Calculations on interstitial H in amorphous In-Sb oxide (In:Sb = 5:1) with HISS (remark: a learned potential made the glass; not checked against measurements; some of its traps are shallow in r2SCAN, and may ionise in a larger cell) yield a between-site standard deviation of EOH − E_hydride (charge state -1, OH adjacent to two trapped electrons) of 0.43 eV.